AlCuCoZr (F-43m) / r2SCAN / plasma frequency 2.03 eV / rms Fermi velocity 2.87 ×10⁵ m/s / resistivity times mean free path 37.5 ×10⁻¹⁶ Ω m²
SnAgZr (P63mc) / r2SCAN / plasma frequency 2.95 eV / rms Fermi velocity 4.62 ×10⁵ m/s / resistivity times mean free path 27.7 ×10⁻¹⁶ Ω m² / lowest plasma frequency 1.79 eV / highest plasma frequency 4.44 eV / resistivity times mean free path along best axis 12.7 ×10⁻¹⁶ Ω m²
Zn2Ir (I4/mmm) / r2SCAN / plasma frequency 5.78 eV / rms Fermi velocity 8.67 ×10⁵ m/s / resistivity times mean free path 12.9 ×10⁻¹⁶ Ω m² / lowest plasma frequency 5.48 eV / highest plasma frequency 6.34 eV / resistivity times mean free path along best axis 11.8 ×10⁻¹⁶ Ω m²
Ni4GeP (Pnma) / r2SCAN / plasma frequency 3.63 eV / rms Fermi velocity 3.75 ×10⁵ m/s / resistivity times mean free path 16.2 ×10⁻¹⁶ Ω m² / lowest plasma frequency 3.12 eV / highest plasma frequency 4.04 eV / resistivity times mean free path along best axis 12.0 ×10⁻¹⁶ Ω m²
W3P (I-42m) / r2SCAN / plasma frequency 2.86 eV / rms Fermi velocity 2.82 ×10⁵ m/s / resistivity times mean free path 18.3 ×10⁻¹⁶ Ω m² / lowest plasma frequency 2.67 eV / highest plasma frequency 3.21 eV / resistivity times mean free path along best axis 14.1 ×10⁻¹⁶ Ω m²
Sn2GaIn4 (R-3m) / r2SCAN / plasma frequency 6.89 eV / rms Fermi velocity 10.7 ×10⁵ m/s / resistivity times mean free path 11.6 ×10⁻¹⁶ Ω m² / lowest plasma frequency 6.41 eV / highest plasma frequency 7.76 eV / resistivity times mean free path along best axis 9.53 ×10⁻¹⁶ Ω m²
TaGa2 (I41/amd) / r2SCAN / plasma frequency 3.21 eV / rms Fermi velocity 4.92 ×10⁵ m/s / resistivity times mean free path 24.9 ×10⁻¹⁶ Ω m² / lowest plasma frequency 2.35 eV / highest plasma frequency 3.56 eV / resistivity times mean free path along best axis 20.3 ×10⁻¹⁶ Ω m²
PtNi3La2As4 (P-4m2) / r2SCAN / plasma frequency 3.64 eV / rms Fermi velocity 4.86 ×10⁵ m/s / resistivity times mean free path 19.1 ×10⁻¹⁶ Ω m² / lowest plasma frequency 2.89 eV / highest plasma frequency 3.96 eV / resistivity times mean free path along best axis 15.6 ×10⁻¹⁶ Ω m²
Tl4Hg3S2 (C2/m) / r2SCAN+rVV10 / plasma frequency 1.62 eV / rms Fermi velocity 5.02 ×10⁵ m/s / resistivity times mean free path 102 ×10⁻¹⁶ Ω m² / lowest plasma frequency 1.44 eV / highest plasma frequency 1.83 eV / resistivity times mean free path along best axis 87.4 ×10⁻¹⁶ Ω m²
Nb3TiSc3N8 (R-3m) / r2SCAN / plasma frequency 4.49 eV / rms Fermi velocity 6.24 ×10⁵ m/s / resistivity times mean free path 16.3 ×10⁻¹⁶ Ω m² / lowest plasma frequency 3.41 eV / highest plasma frequency 4.95 eV / resistivity times mean free path along best axis 13.5 ×10⁻¹⁶ Ω m²
Y4NSe2S (P2/m) / r2SCAN / plasma frequency 3.20 eV / rms Fermi velocity 4.85 ×10⁵ m/s / resistivity times mean free path 25.1 ×10⁻¹⁶ Ω m² / lowest plasma frequency 2.31 eV / highest plasma frequency 3.67 eV / resistivity times mean free path along best axis 20.4 ×10⁻¹⁶ Ω m²
ScMgRh4In2 (P4/mmm) / r2SCAN / plasma frequency 3.82 eV / rms Fermi velocity 6.13 ×10⁵ m/s / resistivity times mean free path 23.8 ×10⁻¹⁶ Ω m² / lowest plasma frequency 3.80 eV / highest plasma frequency 3.88 eV / resistivity times mean free path along best axis 23.4 ×10⁻¹⁶ Ω m²